{"compound": "RuTiBa2O6", "space_group": "P4/mmm, tetragonal", "method": "DFT-PBE", "transverse speed of sound in a polycrystal [km/s]": 3.738, "elastic Debye temperature [K]": 525.8}
{"compound": "SnGeSeTe", "space_group": "R3m, rhombohedral", "method": "DFT-PBEsol", "volume [Å³/atom]": 26.3}
{"compound": "NbMoN2", "space_group": "P-6m2, hexagonal", "method": "MACE-MPA-0 (machine-learned potential)", "lowest optical phonon at the zone centre (negative if imaginary) [cm⁻¹]": 69.10}
{"compound": "hexagonal lanthanum oxysulfide", "space_group": "P-3m1, trigonal", "method": "HSE06@PBE", "calculated band gap [eV]": 4.28}